## the reaction Ru(tmm)(CO)3* → Ru(CO)3* + tmm* on Ru(10-15) precovered with 8.9 O per nm², 1.69 nm² cell, tmm: trimethylenemethane
harmonic transition-state theory on r²SCAN+rVV10//rev-vdW-DF2 results
remark: the same calculation in rev-vdW-DF2 missed its lab check on clean surfaces' barriers; the layer rearranges into a higher form than its reference, and a lower one may exist; an adsorbed state may be short-lived; the layer has a lower arrangement that the search missed; the search may have missed a lower arrangement of the layer; may be too fast, as any rise to the separated fragments isn't counted
log10 of the forward rate constant in s⁻¹ at 200 °C: 1.7
log10 of the forward rate constant in s⁻¹ at 300 °C: 3.9
log10 of the forward rate constant in s⁻¹ at 400 °C: 5.4

## the reaction H2O2* → 2 OH* on Rh(111) precovered with 2.5 Me-amd per nm², 1.57 nm² cell, Me-amd: N,N'-dimethylacetamidinate
harmonic transition-state theory on RPBE//rev-vdW-DF2 results
log10 of the forward rate constant in s⁻¹ at 200 °C: 9.9
log10 of the forward rate constant in s⁻¹ at 300 °C: 10.3
log10 of the forward rate constant in s⁻¹ at 400 °C: 10.6
lg(k_rev/s⁻¹) at 300 °C, site-normalised, unit coverages: -8.7

## the reaction MoCl5* + Al* → MoCl4* + AlCl* on Mo(110) precovered with 14.3 Al per nm², 1.12 nm² cell
harmonic transition-state theory on r²SCAN+rVV10//rev-vdW-DF2 results
remark: the same calculation in rev-vdW-DF2 missed its lab check on clean surfaces' barriers; it may split as it lands; a lower path, on which other bonds change too, may exist; may be too fast, as any rise to the separated fragments isn't counted
log10 of the forward rate constant in s⁻¹ at 200 °C, per site at unit coverages: 2.8
log10 of the forward rate constant in s⁻¹ at 300 °C, per site at unit coverages: 4.7
log10 of the forward rate constant in s⁻¹ at 400 °C, per site at unit coverages: 6.0

## reaction Ir(acac)(CO)2* → Ir(CH3C(O)CC(CH3)O)(CO)2* + H* on Ir(211) precovered with 7.7 CO per nm², 1.82 nm² cell, acac: acetylacetonate
harmonic transition-state theory on r²SCAN+rVV10//rev-vdW-DF2 results
remark: the same calculation in rev-vdW-DF2 missed its lab check on clean surfaces' barriers; an adsorbed state may be short-lived; it may split as it lands; the barrier may be far too high, as the path may not begin at the reactant's lowest pose; may be too fast, as any rise to the separated fragments isn't counted
log10 of the forward rate constant in s⁻¹ at 200 °C: 6.2
log10 of the forward rate constant in s⁻¹ at 300 °C: 7.4
log10 of the forward rate constant in s⁻¹ at 400 °C: 8.2